When Ni$_{2}$TiSn (Fm-3m, #225) (r2SCAN structure) is calculated with r2SCAN + SOC (remark: the lattice has imaginary phonons at 295 K in one or more functionals), the mean Fermi velocity is 3.71 ×10⁵ m/s.
When CaHgPb (P63/mmc) (r2SCAN structure) is calculated with r2SCAN + SOC, the mean Fermi velocity is 6.82 ×10⁵ m/s.
When γ-molybdenum monocarbide (r2SCAN structure) is calculated with DFT-PBEsol, the mean Fermi velocity is 5.93 ×10⁵ m/s.
We ran LAK on Ca$_{2}$MgPd$_{2}$ (Immm, #71) (r2SCAN structure, axes a < b < c) and found that its mean Fermi velocity is 7.84 ×10⁵ m/s.
When L10 MgIn (r2SCAN structure) is calculated with LAK, the mean Fermi velocity is 15.4 ×10⁵ m/s.
When L12 Al3Zr (Pm-3m) (r2SCAN structure) is calculated with r2SCAN + SOC, the mean Fermi velocity is 9.18 ×10⁵ m/s.
When Lu$_{4}$Rh$_{7}$Ge$_{6}$ (Im-3m, #229) (r2SCAN structure) is calculated with LAK, the mean Fermi velocity is 3.85 ×10⁵ m/s.
When SrPd$_{2}$Bi$_{2}$ (P4/nmm, #129) (r2SCAN structure) is calculated with r2SCAN + SOC (remark: without dispersion, so weakly bound layers or chains may lie too far apart), the mean Fermi velocity is 4.97 ×10⁵ m/s.
We ran DFT-PBEsol on Cu3Au-type PdCu$_{3}$ (r2SCAN structure) and found that its mean Fermi velocity is 7.91 ×10⁵ m/s.
We ran r2SCAN + SOC on ZrPdSb (Pnma, #62) (r2SCAN structure, axes b < a < c) and found that its mean Fermi velocity is 3.48 ×10⁵ m/s.
We ran r2SCAN + SOC on SrNi2Ge (P63/mmc) (r2SCAN structure) and found that its mean Fermi velocity is 6.20 ×10⁵ m/s.
When B2 TiRh (Pm-3m) (r2SCAN structure) is calculated with LAK (remark: the lattice has imaginary phonons at 295 K in one or more functionals), the mean Fermi velocity is 4.24 ×10⁵ m/s.
When ZrSi2-type LuGe$_{2}$ (r2SCAN structure, axes c < a < b) is calculated with LAK, the mean Fermi velocity is 9.01 ×10⁵ m/s.
We ran r2SCAN + SOC on Y$_{5}$S$_{7}$ (C2/m, #12) (r2SCAN structure, axes b < c < a) and found that its mean Fermi velocity is 6.03 ×10⁵ m/s.
We ran LAK on CaAuAl (Pnma, #62) (r2SCAN structure, axes b < a < c) and found that its mean Fermi velocity is 6.90 ×10⁵ m/s.
When CaNi2Si2 (I4/mmm) (r2SCAN structure) is calculated with DFT-HSE06, the mean Fermi velocity is 7.41 ×10⁵ m/s.
We ran LAK on La$_{5}$Cu$_{4}$P$_{4}$O$_{4}$Cl$_{2}$ (I4/mmm, #139) (r2SCAN structure) and found that its mean Fermi velocity is 4.60 ×10⁵ m/s.
When luberoite (Pt$_{5}$Se$_{4}$) (r2SCAN structure, axes b < a < c) is calculated with DFT-HSE06, the mean Fermi velocity is 6.40 ×10⁵ m/s.
When ScPtIn (P-62m, #189) (r2SCAN structure) is calculated with DFT-PBEsol, the mean Fermi velocity is 4.10 ×10⁵ m/s.
When Zr$_{9}$Ni$_{11}$ (I4/m, #87) (r2SCAN structure) is calculated with DFT-HSE06, the mean Fermi velocity is 3.21 ×10⁵ m/s.
When molybdenum digermanide (Pnma, #62) (r2SCAN structure, axes b < a < c) is calculated with DFT-r2SCAN, the mean Fermi velocity is 3.47 ×10⁵ m/s.
We ran r2SCAN + SOC on Ba$_{2}$Pd (Pnma, #62) (r2SCAN structure, axes b < a < c) and found that its mean Fermi velocity is 3.14 ×10⁵ m/s.
When YPtGe (Pnma) (r2SCAN structure, axes b < a < c) is calculated with LAK, the mean Fermi velocity is 6.11 ×10⁵ m/s.
We ran DFT-r2SCAN on SrRu4Sb12 (Im-3) (r2SCAN structure) and found that its mean Fermi velocity is 2.98 ×10⁵ m/s.